Calculated properties

compound, symmetry, system, functional, remark, result
ZnS, P63mc, "(0001) surface, wurtzite structure, 18.8 Å slab, with a stepped cut in a cell of 7.62 × 7.62 Å at 60°, on one of the slab's two faces, for the Zn atom 1.45 Å below the outermost atom", r2SCAN, may depend on the slab's thickness, Bader effective charge Q 1.01 e; shortest Zn-S interatomic distance 2.363 Å
cubic SrO (strontium monoxide), "Fm-3m, #225", "(210) slab, 16.2 Å slab model cleaved along a stepped path, 5.16 Å by 11.54 Å cell, O atom 1.11 Å deeper than the atom nearest the vacuum", r2SCAN, may depend on the slab's thickness, Bader effective charge Q -1.53 e; shortest O-Sr interatomic distance 2.42 Å